Calculations on Sr on Hf's site next to Sr on Hf's site in HfO2 (space group Pca21) (charge 0, spin 1, about C1 symmetry, nucleus: Sr with 8 O at 2.31 to 3.09 Å, part of the defect, 3.35 Å from the atom with the most spin) with PBEsol on HSE06 geometries (remark: the electron may be partly the host's own) yield a quadrupole coupling eQVzz/h of ⁸⁷Sr of -54.5 MHz and a net spin on the atom (in its Voronoi cell) of 0.000 electrons.
With r2SCAN on HSE06 geometries, we obtain for hafnium-site strontium paired with hafnium-site strontium in ordered Hf₀.₅Zr₀.₅O₂ (space group #7) (polar orthorhombic phase, Hf and Zr in alternate (001) planes, charge -1, spin 1/2, about C1 symmetry, nucleus: Sr with 8 O at 2.22 to 2.70 Å, part of the defect, 2.28 Å from the atom with the most spin) (remark: this charge is never the stable one; the sign means little, as η is near 1) a quadrupole coupling eQVzz/h of ⁸⁷Sr of 49.8 MHz.